WSSe homobilayer with atomic sequence Se-W-S-S-W-Se from the bottom, on the sliding pathway from AbA BcB to AbA CaC, P⊥ = 1 GPa, sites bottom → top, anions uppercase; DFT (LDA) (remark: the same calculation in r2SCAN+rVV10 missed its lab check); shear soliton width (Frenkel-Kontorova model) 3.23 nm
a parallel bilayer of MoSi2N4 sliding from AbBcBbA BcCaCcB to AbBcBbA CaAbAaC stacking, under a vertical pressure of 2 GPa, sites lettered from the bottom, anions in capitals; r2SCAN+rVV10 (remark: this method missed its lab check); shear soliton width (Frenkel-Kontorova model) 5.78 nm
bilayer of α-In2Se3-type Al2Se3 (fourfold side up) on α-In2Se3-type Al2Se3 (fourfold side down) sliding from AbBcA BaCcB to AbBcA CbAaC stacking, stacking listed bottom to top, anions in uppercase; DFT (LDA) (remark: the same calculation in r2SCAN+rVV10 missed its lab check); shear soliton width (Frenkel-Kontorova model) 4.65 nm